DFT results

crystal	space group	system	functional	remark	P_min (q = -2, EF at VBM), lowest principal value of the elastic dipole tensor Pij (P > 0 for expansion) [eV]	middle eigenvalue of the elastic dipole tensor, charge state -2, EF at the valence band maximum (positive for lattice expansion) [eV]	largest elastic dipole eigenvalue at charge -2, Fermi energy at the valence-band maximum (positive if the lattice expands) [eV]
ordered Hf0.5Zr0.5O2	Pc	yttrium-yttrium pair (Y(Zr)–Y(Hf)), ordered alloy, ground-state structure in each charge state	HSE06	the pair may not be bound; not checked against measurements	12.9	20.1	26.9